Calculated properties

crystal & symmetry & system & method & remark & result \\
\hline
NiCuAl2 & Fm-3m & - & EAM (force field) & without LO-TO splitting & top optical phonon 257 cm⁻¹ \\
MgTiTa & P4/nmm & (110) surface plane, 9.2 Å slab & HSE & doubtful: it includes the strain energy of another functional's geometry & surface energy 1.79 J/m² \\
SnSi$_{6}$ & Cm & neutral Si vacancy (VSi) (site 1 of 12), Sn-rich limit, 42-atom supercell & vdW-DF2 & doubtful: it includes the strain energy of another functional's geometry & defect formation energy -0.01 eV \\
HfPd$_{2}$Te$_{6}$ & P$\bar{3}$m1 & Mo substituting for Pd (MoPd), 1/8 substitution & TM & doubtful: it includes the strain energy of another functional's geometry & substitution energy 1.03 eV \\
ordered ScOCl$_{0.5}$Br$_{0.5}$ & - & Se substituting for Br (SeBr) in a sheet, 1/4 substitution & r²SCAN & doubtful & ionization potential 7.07 eV \\
Ti$_{4}$N & Pm$\bar{3}$m & F substituting for N (FN), doped with 25% fluorine & r²SCAN & - & lattice constant a 4.175 Å; mean distance from the doped site to its 6 nearest neighbours 2.157 Å; change in volume per atom 1.225 % \\
Sc$_{3}$SiN & P4/mbm & - & GGA-PBEsol & - & volume 15.9 Å³ per atom \\
RuCo$_{4}$Cu$_{9}$ & P$\bar{6}$m2 & - & PBEsol+SOC & - & density of states within about 0.4 eV of the Fermi level 0.846 states/eV per atom; largest spin moment on one atom 1.532 μB; largest orbital moment on one atom, in size 0.063 μB \\
SrCu7O12 & Im-3 & neutral Cu vacancy (4-fold site), 40-atom cell & r²SCAN & - & mean outward shift of the defect site's first shell of neighbours 0.055 Å; largest shift of a host atom 0.101 Å \\
ordered Mg$_{0.4}$Zn$_{0.6}$S$_{0.4}$Te$_{0.6}$ & Cm & neutral Te vacancy (VTe) (site 2 of 3), supercell size: 30 atoms & r²SCAN & - & mean outward shift of the defect site's first shell of neighbours -0.325 Å; largest shift of a host atom 0.550 Å \\
Sb$_{3}$Te$_{2}$Se$_{2}$ & C2/m & (110) surface plane, 12.2 Å slab & HSE & - & density of states within about 0.2 eV of the Fermi level 0.214 states/eV per atom \\
CoNi$_{4}$ & I4/m & - & AM05 & - & computed band gap 0.00 eV \\